First-principles data

ordered MoSSe₀.₅Te₀.₅ [Cm], sheet, 1 layer thick
functional: rev-vdW-DF2
remark: doubtful
ionisation energy: 5.86 eV

YTlSSe [P6₃mc], (112̄0) face, 8.0-Å-thick slab
functional: TM
ionisation energy: 4.61 eV

Li₄SrAs₂ [R3̄m], (112̄0) face, 4.4-Å-thick slab
functional: mBEEF
ionisation energy: 3.21 eV

ScBiO₃ [Pnma], (001) face, 11.1-Å-thick slab
functional: DFT-r2SCAN
ionisation energy: 5.10 eV

MnC₂O₆ [R3̄], sheet, 2 monolayers
functional: DFT-HSE06
ionisation energy: 8.99 eV

CaLa₂ZrO₆ [R3̄], (112̄0) face, 6.0-Å-thick slab
functional: HISS+SOC
ionisation energy: 6.60 eV

Rb₂NaMnF₆, (100) film, slab thickness of about 12 Å
functional: DFT-r2SCAN
ionisation energy: 5.35 eV

Al₂Si₂P₃Br₃ [P31m], sheet, 4 monolayers
functional: sX-LDA
remark: doubtful
ionisation energy: 6.58 eV

Ba4SiCl4 [C2/m], (010) surface, 9.3 Å film
functional: MS1
ionisation energy: 2.30 eV

Ga₄NP₂As [Cm], (010) face, 7.4-Å-thick slab
functional: r2SCAN+D4
ionisation energy: 5.62 eV

CsH [P63/mmc], (10-10) surface, 14.9 Å film
functional: DFT (LDA)
ionisation energy: 2.02 eV

Sn₂GeSe₃ [P3m1], (112̄0) face, 8.2-Å-thick slab
functional: DFT-r2SCAN
ionisation energy: 4.81 eV

Al₄N₃P [P3m1], (112̄0) face, 8.2-Å-thick slab
functional: DFT-r2SCAN
ionisation energy: 4.61 eV

pyrite-type MgO₂, (110) face, 3.4-Å-thick slab
functional: mBEEF
ionisation energy: 6.39 eV

Al4PAs3 [P3m1], (11-20) surface, 6.0 Å film
functional: DFT-r2SCAN
ionisation energy: 5.78 eV

Cd2Zn3S4Se [Imm2], (010) surface, 7.9 Å film
functional: DFT-r2SCAN
ionisation energy: 5.82 eV